the aqueous cleavage of the B-O bond of BF2-OSi(OH)3 (a cluster model of borosilicate glass) by F⁻, 3 further explicit waters, etchant at 1 mol/L, associative path | DLPNO-CCSD(T)/CBS//B3LYP-D4 plus ωB97M-V/SMD solvation (remark: this method missed its lab check; the vibrations don't confirm a saddle) | ΔG‡ at 25 °C (maximum rise in G from the reactants or any prior on- or off-path minimum): 98.8 kJ/mol | log10(k_Eyring/s⁻¹) per bond at 25 °C with 1 mol/L etchant: -4.5
Si–O bond cleavage in Si(OH)2F-OSi(OH)3 (a cluster model of SiO2) by H3PO4 in aqueous solution, microsolvated by 6 extra waters, 1 mol/L etchant, associative route | ωB97M-V/SMD//B3LYP-D4 (remark: this method missed its lab check) | maximum Gibbs energy rise from the reactants or any minimum to a later transition state at 25 °C: 57.4 kJ/mol | log10(k_Eyring/s⁻¹) per bond at 25 °C with 1 mol/L etchant: 2.7 | log_10 of the second-order transition-state theory rate constant per bond in M⁻¹ s⁻¹ (25 °C, dilute limit): 2.7
attack of aqueous F⁻, accompanied by NH4⁺, on SiO2 (modeled by the Si(OSiH3)3-OSiH3 cluster) with rupture of the Si–O bond, with 3 extra water molecules treated explicitly, 1 mol L⁻¹ preassembled etchant, via an associative pathway | PBE0-D3(BJ)/SMD//B3LYP-D4 (remark: this method missed its lab check) | maximum Gibbs energy rise from the reactants or any minimum to a later transition state at 25 °C: 82.6 kJ/mol | log10 of the pseudo-first-order Eyring rate constant per bond in s⁻¹ at 25 °C and 1 mol/L preassociated etchant: -1.7
acid-assisted hydrolytic rupture of the Si–F bond in Si(SiH3)3–F (a cluster mimicking halogen-etched silicon) by the H3O⁺ ion in aqueous media, 1 M etchant, 6 more waters treated explicitly, associative channel, distinct from the lowest-lying path found | ωB97M-V/C-PCM//B3LYP-D4 (remark: this method missed its lab check; rough, as a constrained structure stands in for a saddle; probably too high, as the hydronium must stay beside the bond) | maximum Gibbs energy rise from the reactants or any minimum to a later transition state at 25 °C: 77.8 kJ/mol
aqueous Sn(OH)2F-OSn(OH)3 + H2O2 reaction (Sn–O cleaved, etchant O–O bond preserved, SnO2 cluster model), 3 additional explicit H₂O, etchant at 1 mol L⁻¹, path starting with binding of the new group at the metal center | ωB97M-V/SMD//B3LYP-D4 (remark: this method missed its lab check; the metal has fewer neighbors than in many solids, so may react far more easily than its film; the metal may hold too few waters; ωB97M-V's barriers on metals are below measured ones; forms with a further bridge, which can be much lower, were left out) | maximum Gibbs energy rise from the reactants or any minimum to a later transition state at 25 °C: 50.4 kJ/mol | log10(k_Eyring/s⁻¹) per bond at 25 °C with 1 mol/L etchant: 4.0
acid hydrolysis of the Si-C bond of SiF3-CH2OH by H3O⁺ in water (cluster model of an as-deposited or plasma-treated low-k film), microsolvated by 3 extra waters, 1 mol/L etchant, associative route | ωB97M-V/SMD//B3LYP-D4 (remark: this method missed its lab check; probably too high, as the hydronium must stay beside the bond) | maximum Gibbs energy rise from the reactants or any minimum to a later transition state at 25 °C: 168.8 kJ/mol | log10(k_Eyring/s⁻¹) per bond at 25 °C with 1 mol/L etchant: -16.8 | log_10 of the second-order transition-state theory rate constant per bond in M⁻¹ s⁻¹ (25 °C, dilute limit): -16.8
the aqueous oxidation of the Si-Ge bond of Si(GeH3)(OH)F-GeH3 (a cluster model of SiGe) by HO2⁻, 3 further explicit waters, etchant at 1 mol/L, multistep oxidation | r2SCAN-D4/SMD//B3LYP-D4 (remark: this method missed its lab check; ωB97M-V's barriers for Ge and SiGe are far above those from measured etch rates) | maximum Gibbs energy rise from the reactants or any minimum to a later transition state at 25 °C: 40.6 kJ/mol | log10(k_Eyring/s⁻¹) per bond at 25 °C with 1 mol/L etchant: 5.7
cleavage of the Si–N bond of the silicon nitride cluster model SiF3-N(SiH3)2 by HF in aqueous solution, 1 M etchant, 4 more waters treated explicitly, associative channel, distinct from the lowest-lying path found | r2SCAN-D4/SMD//B3LYP-D4 (remark: this method missed its lab check; ωB97M-V's Si-N barriers are far below those from measured etch rates) | maximum Gibbs energy rise from the reactants or any minimum to a later transition state at 25 °C: 36.0 kJ/mol
aqueous Si-C bond breaking by two HF etchant molecules in the Si(OSiH3)(OH)2-CH3 cluster model of low-k carbon-doped oxide, 3 further explicit waters, etchant at 1 mol/L, its parts already together, a second alternative to the lowest path found, dissociative path | PBE0-D3(BJ)/SMD//B3LYP-D4 (remark: this method missed its lab check; rough, as a constrained structure stands in for a saddle) | maximum Gibbs energy rise from the reactants or any minimum to a later transition state at 25 °C: 169.6 kJ/mol
hydrolysis of the Si–F bond of Si(OH)3-F in water, neat H₂O, associative path, 2 added explicit H₂O | ωB97M-V/SMD//B3LYP-D4 (remark: this method missed its lab check) | maximum Gibbs energy rise from the reactants or any minimum to a later transition state at 25 °C: 78.1 kJ/mol | per-bond log10 TST rate (rate in s⁻¹) in water alone at T = 25 °C: -0.9
the aqueous oxidation of the Zn-Te bond of Zn(OH)(H2O)2-TeH (a cluster model of ZnTe) by H2O2, 3 further explicit waters, etchant at 1 mol/L, an alternative to the lowest path found, one-step oxidation | ωB97M-V/SMD//B3LYP-D4 (remark: this method missed its lab check; probably too high, as this functional overestimates saddles with a long O-O bond; the metal has fewer neighbors than in many solids, so may react far more easily than its film; the metal may hold too few waters; ωB97M-V's barriers on metals are below measured ones) | maximum Gibbs energy rise from the reactants or any minimum to a later transition state at 25 °C: 105.3 kJ/mol
cleavage of the Si–Si bond in the Si cluster model SiF3-SiH(SiH3)2 by aqueous F⁻, microsolvated by 3 extra waters, 1 mol/L etchant, associative route | ωB97M-V/SMD//B3LYP-D4 (remark: this method missed its lab check) | maximum Gibbs energy rise from the reactants or any minimum to a later transition state at 25 °C: 53.8 kJ/mol | log10(k_Eyring/s⁻¹) per bond at 25 °C with 1 mol/L etchant: 3.4